Simulation summary

compound & symmetry & method & result \\
\hline
LiHf$_3$S$_6$ & P$\bar{3}$m1 & r²SCAN+rVV10 & plasma frequency ω$_p$ along b 3.35 eV; ω$_p$ (E ∥ c) 0.24 eV; ω$_p$ (maximum over directions) 3.35 eV \\
NaW$_3$Te$_3$ & P6$_3$/m & r²SCAN+rVV10 & plasma frequency ω$_p$ along b 0.20 eV; ω$_p$ (E ∥ c) 2.99 eV; largest intraband plasma frequency 2.99 eV; ratio of the largest to the intermediate principal plasma frequency 10 \\
YTe3 & Cmcm & r²SCAN+rVV10 & plasma frequency ω$_p$ along b 0.57 eV; ω$_p$ (E ∥ c) 7.50 eV; ω$_p$ (maximum over directions) 7.50 eV \\
CaHf$_3$S$_6$ & R$\bar{3}$ & r²SCAN+rVV10 & plasma frequency ω$_p$ along b 4.17 eV; ω$_p$ (E ∥ c) 0.45 eV; ω$_p$ (maximum over directions) 4.17 eV \\
Bi$_3$TeSe$_6$ & P2$_1$/m & r²SCAN+rVV10 & plasma frequency ω$_p$ along b 3.10 eV; ω$_p$ (E ∥ c) 0.16 eV; ω$_p$ (maximum over directions) 3.10 eV \\
YTe$_2$S & Cmcm & r²SCAN+rVV10 & plasma frequency ω$_p$ along b 0.31 eV; ω$_p$ (E ∥ c) 8.48 eV; ω$_p$ (maximum over directions) 8.48 eV \\
KBa$_3$Hf$_2$Nb$_2$O$_{12}$ & P4/mmm & r²SCAN+rVV10 & plasma frequency ω$_p$ along b 2.53 eV; ω$_p$ (E ∥ c) 0.23 eV; ω$_p$ (maximum over directions) 2.53 eV \\
ordered ZnGa$_{0.5}$Al$_{0.5}$ & R$\bar{3}$m & r²SCAN+rVV10 & plasma frequency ω$_p$ along b 9.35 eV; ω$_p$ (E ∥ c) 10.06 eV; ω$_p$ (maximum over directions) 10.06 eV \\